First-principles data

At the PBEsol level, Al₂Mo₃C (No. 213) (under biaxial strain of +1.5% in the (110) plane) shows a volume of 13.5 Å³ per atom.
At the WC level, PbCd₃S₂Te₂ (No. 160) shows a volume of 31.4 Å³ per atom.